Simulation summary

low-density a-InGaZnO4 (ρ = 5.24 g/cm³), In atom (neighbours O at 2.00, 2.03, 2.15 and 2.20 Å; nearest metal Zn at 3.11 Å; 2.33 Å from the defect) at an O vacancy (charge +2; the missing O was bonded to 1 In, 1 Ga and 1 Zn; nearest metals In at 2.3 Å, Zn at 2.4 Å, Ga at 2.8 Å, In at 3.1 Å and Ga at 3.4 Å) by HSE06 on r2SCAN geometries (remark: such values missed their lab check, which had only other elements; a learned potential made the glass) → QCC C_Q for In-115 703 MHz, ηQ 0.56
removal of one chlorine atom from an isolated WFCl5 molecule to leave WFCl4 by ωB97M-V//ωB97X-D3(BJ) (remark: not checked against measurements) → bond dissociation energy at 0 K 1.99 eV
amorphous SiBCN with 8% H (modelled as Si28B24N54C8H10), one triplet O2 molecule, at one cell's bottleneck, centred 0.59 Å from the nearest atom of the undisturbed glass, closest contact O to Si 1.92 Å by r2SCAN+rVV10 (remark: not checked against measurements; the glass is a bond-switching model; bonds of the glass change; the search can miss sites where the gas takes an electron or reacts; for the intact gas, which may also react with the glass; the gas reacts beyond the saddle; counted from a lower form of the glass; the gas is partly an ion, which semilocal DFT favours; some of the gas's spin passes to the glass; another electronic state may be lower) → overall permeation barrier along the optimal minimum-energy path (MEP) through the glass, referenced to the isolated gas species 2.09 eV, migration energy Em (deepest site to the peak of the lowest-barrier path across the glass) 2.41 eV, zero-point energy correction to the permeation barrier 0.05 eV
perovskite cell of 4 SrTiO3 units with co-substitution of 1 Sr by La and 1 Ti by Al, most stable configuration considered, (001) epilayer with -1% biaxial strain, P2 symmetry, pseudocubic axes ordered so that a ≤ b, one domain, fixed cell, 0 K by DFT-PBEsol (remark: the same calculation in r2SCAN+rVV10 missed its lab check; for one orientation of the dopants; omits the quantum motion that keeps real SrTiO3 non-polar) → avg. static dielectric constant κ 124, through-thickness static relative permittivity 74.5, εs along a 84.8, b-axis static k value 213, total (ionic + electronic) dielectric constant in the c direction 74.5
NiSi [Pnma], free-standing (010) slab, 0.67 nm thick,, slab of 4 atomic layers, ordered H adlayer (3.5 atoms/nm²) on the top surface, 300 K, transport along [100] by PBEsol on rescaled r2SCAN geometries (remark: not checked against measurements) → ballistic electrical conductance per unit width with a rigid -0.2 eV shift of the Fermi level 3.40 G₀/nm, ballistic electrical conductance per unit width with a rigid -0.1 eV shift of the Fermi level 3.84 G₀/nm, ballistic electrical conductance per unit width with a rigid +0.1 eV shift of the Fermi level 4.13 G₀/nm, ballistic electrical conductance per unit width with a rigid +0.2 eV shift of the Fermi level 5.04 G₀/nm
CH2C(C)CH2* + O* → CH2C(C)CH* + OH* step on the (10-15) surface of Ru by harmonic transition-state theory on RPBE//rev-vdW-DF2 → log10 of the site-normalized forward rate constant in s⁻¹ at unit coverages, 200 °C -8.3, log10 of the site-normalized forward rate constant in s⁻¹ at unit coverages, 300 °C -4.5, log10 of the site-normalized forward rate constant in s⁻¹ at unit coverages, 400 °C -1.9, log10(k_rev/s⁻¹) at 300 °C, per site at unit coverages 3.1
amorphous indium gallium zinc oxide with an atomic ratio of In:Ga:Zn = 3:1:2, O atom (bonded to 2 In and 1 Ga; 2.91 Å from the defect) at interstitial H (charge -1; as H on metal; nearest metals Zn at 1.8 Å, In at 1.9 Å, In at 2.8 Å, Zn at 3.1 Å and Ga at 3.3 Å) by DFT-r2SCAN (remark: such values missed their lab check; a learned potential made the glass; usually not the lowest form at this charge) → ¹⁷O quadrupole coupling constant (C_Q) 5.36 MHz, ηQ 0.46
gas-phase dissociative electron attachment e⁻ + HfCl2(OtBu) → HfCl2 + OtBu⁻ by B2GP-PLYP-D3(BJ)//ωB97X-D3(BJ) (remark: not checked against measurements; spin-contaminated) → thermochemical onset at 0 K 3.73 eV